First-principles data

## Pm-3m Ti₃AlC(110) deposited on Pnnm RuAs₂(010)
r2SCAN+rVV10 with HSE06 band edges results
remark: this method failed a lab check: a barrier's change between two metals on one substrate
n-type Schottky barrier height: 0.0462 eV
p-type Schottky barrier height: 0.952 eV

## P4/nmm ThOS(001) on a P4/nmm LaOCl(001) substrate
r2SCAN+rVV10 with HSE06 band edges results
Ev(ThOS) - Ev(LaOCl): 1.36 eV
Ec(ThOS) - Ec(LaOCl): -2.40 eV

## bilayer with PtTeSe on top of MoSe₂
HSE06 with r2SCAN's spin-orbit shift results
calculated Eg(MoSe₂): 1.79 eV
calculated Eg(PtTeSe): 1.13 eV

## F-43m ZnSe(100) on top of Cmcm BaZnOS(010)
r2SCAN+rVV10 results
work of interfacial separation: 0.548 J m-2
smallest cross-interface atomic separation: 2.36 Å
interfacial dipole: 0.810 eV

## P-6m2 InSe(0001) on P42/nmc HfO2(101)
r2SCAN+rVV10 with HSE06 band edges results
Ev(InSe) - Ev(HfO₂): 2.45 eV
Ec(InSe) - Ec(HfO₂): -2.75 eV

## Sc5Si3 on SiGe(001)
r2SCAN meta-GGA results
interfacial energy: 0.595 J m-2

## F-43m AlP(110) on a P4/nmm SrHCl(101) substrate
r2SCAN+rVV10 with HSE06 band edges results
Ev(AlP) - Ev(SrHCl): 1.59 eV
Ec(AlP) - Ec(SrHCl): -1.19 eV

## Co(0001) in contact with baddeleyite-structured ZrO₂(−111)
r2SCAN+rVV10 results
remark: this method failed a lab check: a work of adhesion's change between two substrates
work of separation (WoS): 1.41 J m-2
work of adhesion (lesser of the work of separation and twice the metal surface energy): 1.41 J m-2
equilibrium contact angle: 117 degrees
lab value: Co on ZrO2: work of adhesion 0.95 J/m² (liquid metal)

## I4/mmm Sr₃Ti₂O₇(001) on a P4mm BaTiO₃(100) substrate
r2SCAN+rVV10 with HSE06 band edges results
Ev(Sr₃Ti₂O₇) - Ev(BaTiO₃): -0.244 eV
Ec(Sr₃Ti₂O₇) - Ec(BaTiO₃): -0.0759 eV

## P4/nmm NaMgAs(001) on P212121 As2O5(100)
r2SCAN+rVV10 results
work of interfacial separation: 1.47 J m-2
smallest cross-interface atomic separation: 2.08 Å
interfacial dipole: -3.00 eV

## C2/c Nb2O5(001) on Pmn21 Cu2MgSiS4(010)
r2SCAN+rVV10 with HSE06 band edges results
Ev(Nb₂O₅) - Ev(Cu₂MgSiS₄): -2.72 eV
Ec(Nb₂O₅) - Ec(Cu₂MgSiS₄): -1.72 eV

## Im-3m Li(100) on top of I-42d ZnSiAs₂(100)
r2SCAN+rVV10 results
remark: this method failed a lab check: work of separation
work of interfacial separation: 1.78 J m-2

## TaRh₄Al₅ (P4/mmm)
r2SCAN meta-GGA results
V/N: 13.9 Å³ per atom

## trirutile Ta₂VO₆
r2SCAN meta-GGA results
bulk modulus: 209 GPa

## bilayer with TeO₂ on top of HfSe₃
r2SCAN+rVV10 results
interlayer binding energy per unit area: 15.5 meV/Å²
interlayer separation: 3.18 Å
interfacial dipole: 0.0257 eV

## I4/mcm TlSe(110) on top of F-43m CdS(110)
r2SCAN+rVV10 results
work of interfacial separation: 0.524 J m-2
smallest cross-interface atomic separation: 2.74 Å
interfacial dipole: -0.992 eV